Calculated properties

When trigonal In$_3$Pd$_2$ in P$\bar{3}$m1, No. 164 is calculated with r2SCAN meta-GGA, the cell volume per atom is 20 Å³ per atom.